First-principles data

| formula | space group | system | functional | remark | surface formation energy [J/m2] |
|---|---|---|---|---|---|
| Ir2Ni | I4/mmm | (001) surface, 21.6 Å film | r2SCAN | - | 3.17 |
| α-Ga2O3 | R-3c | (0001) surface, 6.7 Å film | PBEsol | - | 1.02 |
| (10-10)-oriented Ba2MgSn6 surface | P-3m1 | film thickness 18.0 Å | HSE06 | doubtful: it includes the strain energy of another functional's geometry | 0.38 |
| (110)-oriented BaZnP surface | C2/m | film thickness 11.7 Å | PBEsol+D3 | doubtful: it includes the strain energy of another functional's geometry | 0.95 |
| LaRuNiGa2 | P4/nmm | (100) surface, 8.7 Å film | MS-PBEl | doubtful: it includes the strain energy of another functional's geometry | 1.36 |
| (001)-oriented NaTlO2 surface | I4_1/amd | film thickness 9.4 Å | WC | doubtful: it includes the strain energy of another functional's geometry | 0.92 |
| (100)-oriented PuSbTe surface | P4/nmm | film thickness 4.3 Å | r2SCAN | doubtful: it includes the strain energy of another functional's geometry | 0.47 |
| (110)-oriented FeCoPd4 surface | P4/mmm | film thickness 7.6 Å | r2SCAN | - | 1.81 |
| RuIr | P-3m1 | (10-10) surface, 9.4 Å film | WC | doubtful: it includes the strain energy of another functional's geometry | 3.16 |
| (100)-oriented CaPdPtGe2 surface | P4/nmm | film thickness 8.6 Å | HSE06 | doubtful: it includes the strain energy of another functional's geometry | 1.01 |
| (11-20)-oriented BaMgBiH surface | P3m1 | film thickness 4.8 Å | MS-PBEl | doubtful: it includes the strain energy of another functional's geometry | 0.54 |
| (110)-oriented W2MoGe2Si4 surface | I4mm | film thickness 4.6 Å | rev-vdW-DF2 | doubtful: it includes the strain energy of another functional's geometry | 2.16 |
| Co4Ni5 | I4/mmm | (100) surface, 7.4 Å film | MEAM (force field) | - | 2.00 |
| (110)-oriented Zr5Fe4Co surface | P4/mmm | film thickness 8.8 Å | EAM (force field) | - | 2.28 |
| YScO2 | R-3m | (10-10) surface, 10.2 Å film | HSE12s | doubtful: it includes the strain energy of another functional's geometry | 1.14 |
| (110)-oriented Ti5Mo surface | P-1 | film thickness 10.5 Å | HSE06 | doubtful: it includes the strain energy of another functional's geometry | 2.51 |